Simulation summary

amorphous InGaZnO4, O atom (bonded to 1 In, 1 Ga and 1 Zn; 2.83 Å from the defect) at an O vacancy holding one H (charge -1; as H on metal; the missing O was bonded to 2 Ga and 1 Zn; nearest metals Zn at 1.6 Å, Ga at 1.8 Å, Ga at 1.9 Å, Zn at 3.2 Å and In at 3.3 Å) by HSE06 on r²SCAN geometries (remark: such values missed their lab check; a learned potential made the glass; it may ionize in a larger cell; metals trap two of the electrons, and in HSE06 such forms are almost never as stable as charge +1) -> oxygen-17 quadrupolar coupling C_Q 4.12 MHz
amorphous In-Ga-Zn oxide (In:Ga:Zn = 2:1:2), O atom (bonded to 1 In, 2 Ga and 1 Zn; 3.36 Å from the defect) at interstitial H (charge -1; as a hydroxyl; nearest metals Zn at 2.5 Å, In at 2.7 Å, Ga at 2.7 Å, Ga at 2.9 Å and Ga at 3.0 Å) by LAK on r²SCAN geometries (remark: such values missed their lab check; a learned potential made the glass; it may ionize in a larger cell; metals trap two of the electrons, and in HSE06 such forms are almost never as stable as charge +1; includes a lasting rearrangement of the glass) -> oxygen-17 quadrupolar coupling C_Q 4.93 MHz
amorphous In-Ga-Zn-O (In:Ga:Zn = 5:1:6), O atom (bonded to 1 In and 3 Zn; 2.82 Å from the defect) at interstitial H (charge -1; as H on metal; nearest metals In at 2.1 Å, In at 2.2 Å, In at 2.2 Å, In at 2.9 Å and Zn at 2.9 Å) by LAK on r²SCAN geometries (remark: such values missed their lab check; a learned potential made the glass; usually not the lowest form at this charge) -> oxygen-17 quadrupolar coupling C_Q -3.01 MHz
amorphous In-Ga-Zn-O (In:Ga:Zn = 10:1:1), O atom (bonded to 3 In and 1 Zn; 3.94 Å from the defect) at interstitial H (charge +1; as a hydroxyl; nearest metals In at 2.5 Å, In at 2.7 Å, Zn at 2.7 Å, In at 2.9 Å and In at 3.1 Å) by LAK on r²SCAN geometries (remark: such values missed their lab check; a learned potential made the glass) -> oxygen-17 quadrupolar coupling C_Q -2.30 MHz
amorphous In-Ga oxide (In:Ga = 1:1), O atom (bonded to 2 In and 1 Ga; 3.98 Å from the defect) at interstitial H (charge +1; as a hydroxyl; nearest metals Ga at 2.5 Å, Ga at 2.6 Å, In at 2.7 Å, In at 3.0 Å and In at 3.0 Å) by LAK on r²SCAN geometries (remark: such values missed their lab check; a learned potential made the glass) -> oxygen-17 quadrupolar coupling C_Q 4.37 MHz
amorphous indium zinc oxide with an atomic In:Zn ratio of 1:3, O atom (bonded to 2 In and 2 Zn; 2.85 Å from the defect) at an O vacancy (charge 0; the missing O was bonded to 4 Zn; nearest metals Zn at 1.5 Å, Zn at 1.9 Å, Zn at 2.2 Å, Zn at 2.3 Å and Zn at 3.3 Å) by LAK on r²SCAN geometries (remark: such values missed their lab check; a learned potential made the glass; includes a lasting rearrangement of the glass) -> oxygen-17 quadrupolar coupling C_Q -2.27 MHz
amorphous In-Ga-Zn oxide (In:Ga:Zn = 1:1:2), O atom (bonded to 1 In, 1 Ga and 1 Zn; 2.86 Å from the defect) at an O vacancy holding one H (charge +1; as H on metal; the missing O was bonded to 2 Ga and 1 Zn; nearest metals Ga at 1.7 Å, Ga at 1.9 Å, Zn at 2.0 Å, In at 3.2 Å and Zn at 3.4 Å) by LAK on r²SCAN geometries (remark: such values missed their lab check; a learned potential made the glass) -> oxygen-17 quadrupolar coupling C_Q 5.02 MHz
amorphous In-Ga-Zn oxide (In:Ga:Zn = 2:1:1), O atom (bonded to 2 In and 1 Ga; 3.46 Å from the defect) at an O vacancy (charge 0; the missing O was bonded to 2 In and 1 Ga; nearest metals Ga at 1.6 Å, In at 1.7 Å, In at 2.2 Å, Zn at 3.8 Å and In at 3.9 Å) by HSE06 on r²SCAN geometries (remark: such values missed their lab check; a learned potential made the glass) -> oxygen-17 quadrupolar coupling C_Q 5.09 MHz
amorphous gallium zinc oxide with an atomic Ga:Zn ratio of 1:2, O atom (bonded to 2 Ga and 2 Zn; 3.30 Å from the defect) at interstitial H (charge -1; as H on metal; nearest metals Zn at 1.6 Å, Zn at 1.7 Å, Zn at 2.9 Å, Ga at 3.0 Å and Zn at 3.2 Å) by r2SCAN (remark: such values missed their lab check; a learned potential made the glass; usually not the lowest form at this charge) -> oxygen-17 quadrupolar coupling C_Q 4.74 MHz, electric-field-gradient (EFG) asymmetry η 0.65
non-crystalline Ga2O3, O atom (bonded to 4 Ga; 3.18 Å from the defect) at interstitial H (charge -1; as H on metal; nearest metals Ga at 1.6 Å, Ga at 2.8 Å, Ga at 2.9 Å, Ga at 3.0 Å and Ga at 3.2 Å) by HSE06 on r²SCAN geometries (remark: such values missed their lab check; a learned potential made the glass; usually not the lowest form at this charge) -> oxygen-17 quadrupolar coupling C_Q -2.55 MHz
amorphous indium zinc oxide with an atomic In:Zn ratio of 1:5, O atom (bonded to 1 In and 3 Zn; to 1 In and 4 Zn without the defect; 1.92 Å from the defect) at an O vacancy (charge +2; the missing O was bonded to 4 Zn; nearest metals Zn at 1.9 Å, Zn at 2.0 Å, Zn at 2.1 Å, Zn at 2.5 Å and Zn at 2.9 Å) by HSE06 on r²SCAN geometries (remark: such values missed their lab check; a learned potential made the glass; the sign means little, as η is near 1) -> oxygen-17 quadrupolar coupling C_Q -1.71 MHz
amorphous In-Ga-Zn-O (In:Ga:Zn = 1:2:1), O atom (bonded to 2 Ga and 1 Zn at 1.82 to 2.07 Å), pristine structure from quench run 1 by LAK on r²SCAN geometries (remark: such values missed their lab check; a learned potential made the glass) -> oxygen-17 quadrupolar coupling C_Q 5.21 MHz
amorphous In-Ga-Zn-O (In:Ga:Zn = 2:1:3), O atom (bonded to 1 In and 3 Ga at 1.86 to 2.33 Å), pristine structure from quench run 1 by LAK on r²SCAN geometries (remark: such values missed their lab check; a learned potential made the glass; the sign means little, as η is near 1) -> oxygen-17 quadrupolar coupling C_Q 2.55 MHz
amorphous In-Ga-Zn oxide (In:Ga:Zn = 1:3:6), O atom (bonded to 1 Ga and 3 Zn; 3.30 Å from the defect) at an O vacancy holding two H (charge 0; as two H on metals; the missing O was bonded to 1 In, 1 Ga and 1 Zn; nearest metals Ga at 2.2 Å, Zn at 2.2 Å, In at 2.3 Å, Zn at 3.3 Å and Zn at 3.5 Å) by HSE06 on r²SCAN geometries (remark: such values missed their lab check; a learned potential made the glass) -> oxygen-17 quadrupolar coupling C_Q 0.83 MHz
amorphous In-Ga-Zn-O (In:Ga:Zn = 2:2:1), O atom (bonded to 2 In, 1 Ga and 1 Zn; 3.63 Å from the defect) at interstitial H (charge -1; as H on metal; nearest metals Zn at 1.9 Å, In at 1.9 Å, In at 2.1 Å, In at 3.2 Å and In at 3.3 Å) by HSE06 on r²SCAN geometries (remark: such values missed their lab check; a learned potential made the glass; usually not the lowest form at this charge) -> oxygen-17 quadrupolar coupling C_Q -0.90 MHz
amorphous In-Ga-Zn-O (In:Ga:Zn = 1:3:2), O atom (of a hydroxyl; neighbours Ga at 1.91 Å (which has 5 O), Zn at 2.38 Å (5 O), In at 2.44 Å (4 O); H at 0.988 Å; 0.99 Å from the defect) at interstitial H (charge -1; as a hydroxyl; nearest metals Ga at 2.4 Å, Ga at 2.5 Å, Zn at 2.6 Å, Zn at 2.7 Å and In at 2.8 Å) by HSE06 on r²SCAN geometries (remark: such values missed their lab check; a learned potential made the glass; metals trap two of the electrons, and in HSE06 such forms are almost never as stable as charge +1; the sign means little, as η is near 1) -> oxygen-17 quadrupolar coupling C_Q 4.66 MHz, electric-field-gradient (EFG) asymmetry η 0.98
amorphous In-Ga oxide (In:Ga = 3:1), O atom (bonded to 2 In and 2 Ga; 3.93 Å from the defect) at interstitial H (charge -1; as a hydroxyl; nearest metals In at 2.5 Å, In at 2.7 Å, In at 2.7 Å, In at 2.7 Å and In at 2.8 Å) by HSE06 on r²SCAN geometries (remark: such values missed their lab check; a learned potential made the glass; it may ionize in a larger cell; metals trap two of the electrons, and in HSE06 such forms are almost never as stable as charge +1) -> oxygen-17 quadrupolar coupling C_Q 2.84 MHz
amorphous In-Ga oxide (In:Ga = 1:5), O atom (bonded to 2 Ga; to 3 Ga without the defect; 2.82 Å from the defect) at interstitial H (charge -1; as a hydroxyl; nearest metals Ga at 2.5 Å, In at 2.6 Å, Ga at 2.7 Å, Ga at 3.0 Å and Ga at 3.1 Å) by HSE06 on r²SCAN geometries (remark: such values missed their lab check; a learned potential made the glass; metals trap two of the electrons, and in HSE06 such forms are almost never as stable as charge +1) -> oxygen-17 quadrupolar coupling C_Q -5.22 MHz
amorphous gallium zinc oxide with an atomic Ga:Zn ratio of 5:1, O atom (bonded to 1 Ga and 2 Zn at 1.83 to 1.92 Å), pristine structure from quench run 2 by r2SCAN (remark: such values missed their lab check; a learned potential made the glass) -> oxygen-17 quadrupolar coupling C_Q 4.34 MHz, electric-field-gradient (EFG) asymmetry η 0.70
amorphous In-Ga-Zn-O (In:Ga:Zn = 3:1:1), O atom (bonded to 3 In and 1 Ga; 3.12 Å from the defect) at interstitial H (charge -1; as a hydroxyl; nearest metals In at 2.5 Å, In at 2.6 Å, In at 2.7 Å, Zn at 2.8 Å and In at 2.8 Å) by LAK on r²SCAN geometries (remark: such values missed their lab check; a learned potential made the glass; metals trap two of the electrons, and in HSE06 such forms are almost never as stable as charge +1; includes a lasting rearrangement of the glass) -> oxygen-17 quadrupolar coupling C_Q 2.04 MHz
amorphous In-Zn oxide (In:Zn = 2:1), O atom (bonded to 3 In and 1 Zn at 2.08 to 2.25 Å), defect-free, quenched sample 2 by r²SCAN with semicore states (remark: such values missed their lab check; a learned potential made the glass) -> oxygen-17 quadrupolar coupling C_Q -2.16 MHz
amorphous In-Ga-Zn-O (In:Ga:Zn = 1:4:1), O atom (bonded to 3 Ga; 2.96 Å from the defect) at an O vacancy (charge 0; the missing O was bonded to 3 Ga; nearest metals Ga at 1.4 Å, Ga at 1.6 Å, Ga at 2.1 Å, Ga at 2.8 Å and Ga at 3.4 Å) by HSE06 on r²SCAN geometries (remark: such values missed their lab check; a learned potential made the glass) -> oxygen-17 quadrupolar coupling C_Q 5.14 MHz
amorphous In-Zn oxide (In:Zn = 1:2), O atom (bonded to 3 In and 1 Zn; 3.75 Å from the defect) at an O vacancy (charge +2; the missing O was bonded to 3 In and 1 Zn; nearest metals In at 2.3 Å, Zn at 2.5 Å, In at 2.7 Å, In at 3.2 Å and In at 3.3 Å) by HSE06 on r²SCAN geometries (remark: such values missed their lab check; a learned potential made the glass) -> oxygen-17 quadrupolar coupling C_Q 5.10 MHz
amorphous In-Ga-Zn-O (In:Ga:Zn = 4:2:3), O atom (bonded to 2 In and 2 Ga at 1.92 to 2.33 Å), pristine structure from quench run 4 by r²SCAN with semicore states (remark: such values missed their lab check; a learned potential made the glass) -> oxygen-17 quadrupolar coupling C_Q 1.93 MHz